Calculated properties

Task: estimate the r²SCAN+U result for SrMn2CrF8 (Cmmm).
Answer: elastic modulus c11 149 GPa, elastic modulus c12 12.6 GPa, elastic modulus c13 74.4 GPa, elastic modulus c22 125 GPa, elastic modulus c23 39.5 GPa and elastic modulus c33 158 GPa

Task: estimate the r²SCAN+rVV10 result for the 121Sb Mössbauer spectrum of SbAs3Se6 (P21/m).
Answer: δ(Sb) relative to InSb -5.74 mm/s, Mössbauer quadrupole coupling of antimony 5.91 mm/s, V_zz at the Sb nucleus -13.5 ×10²¹ V/m² and η_Q(Sb) 0.53